compound & method & remark & result \\
\hline
a-(Ta$_2$O$_5$)$_{0.869}$(WO$_3$)$_{0.131}$ & r2SCAN with HSE06's shift & a learned potential made the glass & calculated E$_g$ (Tauc) 4.433 eV; real part of the refractive index at 633 nm 2.100 \\
amorphous Hf60Al21Zr11Si8 oxide & r2SCAN with HSE06's shift & a learned potential made the glass & calculated E$_g$ (Tauc) 5.576 eV; real part of the refractive index at 633 nm 1.988 \\
a-As$_{18}$Se$_{82}$ & r2SCAN with HSE06's shift & a learned potential made the glass; this method failed a lab check: Tauc gap, between like materials & calculated E$_g$ (Tauc) 1.510 eV \\
a-Ge$_{13}$Te$_{30}$Se$_{47}$S$_{10}$ & r2SCAN with HSE06's shift & a learned potential made the glass; this method failed a lab check: Tauc gap, between like materials & calculated E$_g$ (Tauc) 0.942 eV \\
a-(HfO$_2$)$_{0.7}$(TiO$_2$)$_{0.3}$ & r2SCAN with HSE06's shift & a learned potential made the glass & calculated E$_g$ (Tauc) 4.342 eV; real part of the refractive index at 633 nm 2.150 \\
a-(HfO$_2$)$_{0.65}$(MgO)$_{0.35}$ & r2SCAN with HSE06's shift & a learned potential made the glass & calculated E$_g$ (Tauc) 5.566 eV; real part of the refractive index at 633 nm 1.967 \\
amorphous Ge20As13Te67 & r2SCAN with HSE06's shift & a learned potential made the glass; this method failed a lab check: Tauc gap, between like materials & calculated E$_g$ (Tauc) 0.724 eV \\
a-As$_{26}$Te$_{28}$Se$_{46}$ & r2SCAN with HSE06's shift & a learned potential made the glass; this method failed a lab check: Tauc gap, between like materials & calculated E$_g$ (Tauc) 1.068 eV \\